DFT results

triclinic Y23Al8RhO48 [P1, triclinic] by r²SCAN → bulk modulus K 140 GPa
orthorhombic Y3Ni [Pnma, orthorhombic] by r²SCAN → bulk modulus K 52 GPa